Calculated properties

Within ωB97X-D3(BJ), the gas-phase ligand exchange MoO2(acac)2 + BCl3 → MoO2(acac)Cl + BCl2OC(CH3)(CHC(CH3)(O)) (acac: acetylacetonate) is found to have an activation entropy on the singlet pathway, T = 298 K, p = 1 bar, separated-reactant reference of -185.7 J/(mol K) and a zero-point energy correction to the transition-state enthalpy relative to separated reactants, singlet pathway of 3.8 kJ/mol.